| formula | symmetry | system | theory | remark | formation energy [eV] |
|---|---|---|---|---|---|
| BaAlSnH | P3m1 | neutral Sn vacancy, 36-atom cell, from the pure elements | LDA | doubtful: it includes the strain energy of another functional's geometry | 2.9 |
| TiPt12In3 | P4/mmm | neutral Pt vacancy (site 3 of 5), 32-atom cell, from the pure elements | r²SCAN+rVV10 | doubtful: it includes the strain energy of another functional's geometry | 1.5 |
| rhombohedral AgBi2O6Pt | R3 | neutral V_O center (4-fold site), 30-atom supercell, referenced to the pure elements | PBEsol | - | 1.6 |
| hexagonal Nb5Si4 | P63/mcm | neutral V_Nb center (7-fold site), 36-atom cell, Nb-rich growth conditions | PBEsol | - | 1.9 |
| trigonal Cd3S2Se4Zn3 | P3m1 | neutral V_S center (next to 4 Cd), 48-atom supercell, referenced to the pure elements | r2SCAN | - | 3.0 |
| Cu6InGa | P-6m2 | neutral In-on-Cu antisite (site 1 of 2), 24-atom cell, from the pure elements | HSE06 | doubtful: it includes the strain energy of another functional's geometry | 1.0 |
| orthorhombic CuK2P | Cmcm | neutral P_Cu center, 32-atom supercell, referenced to the pure elements | SevenNet-0+D3(BJ) (machine-learned potential) | - | 0.2 |
| triclinic AgFNiO4S | P-1 | neutral V_Ni center (site 1 of 2), 32-atom supercell, referenced to the pure elements | r2SCAN | - | 4.2 |
| tetragonal Al2Y3Zn | P4/mmm | neutral V_Al center, 24-atom supercell, referenced to the pure elements | MACE-MPA-0 (machine-learned potential) | - | 1.4 |
| orthorhombic AlBP2 | Pmn21 | neutral V_P center (4-fold site), 32-atom supercell, referenced to the pure elements | PET-OMat-S (machine-learned potential) | - | 1.8 |
| orthorhombic PdPtRhSn | Pmmm | neutral Pt_Sn center, 32-atom supercell, referenced to the pure elements | MACE-MPA-0 (machine-learned potential) | - | 1.9 |
| tetragonal AgAlCu2 | P4mm | neutral V_Al center, 32-atom supercell, referenced to the pure elements | LDA | doubtful: it includes the strain energy of another functional's geometry | 1.9 |